Simulation summary

1. neutral Be atom interacting with a neutral V atom in vacuum, lowest-energy state found, with respect to the isolated atoms: scalar-relativistic ωB97M-V (remark: not checked against measurements) two-body interaction energy at 1.3 Å separation 6.088 eV, two-body interaction energy at 1.4 Å separation 4.370 eV, two-body interaction energy at 1.5 Å separation 3.039 eV, two-body interaction energy at 1.6 Å separation 1.933 eV, two-body interaction energy at 1.8 Å separation 0.625 eV, two-body interaction energy at 2 Å separation -0.205 eV